First-principles data

Within PBEsol, SrBrCl in Cmmm is found to have an electron effective mass m* of 0.39 m₀.
Within TM, Ta3NbO10 in Cm (remark: doubtful) is found to have an electron effective mass m* of 0.45 m₀.